Computed values

With HSE, we obtain for a complex of a B-on-N antisite defect and a N-on-B antisite defect (B_N–N_B) in hexagonal BN (at the measured lattice, charge -1, spin 1/2, about C1 symmetry, nucleus: B with 3 N at 1.46 to 1.49 Å, 4.88 Å from the atom with the most spin) (remark: this charge is never the stable one) a quadrupole coupling eQVzz/h of ¹¹B of 3.04 MHz, a field-gradient asymmetry η of 0.16, a net spin on the atom (in its Voronoi cell) of 0.030 electrons, a net s spin on the atom (in its PAW sphere) of 0.001 electrons and a net p spin on the atom (in its PAW sphere) of 0.017 electrons.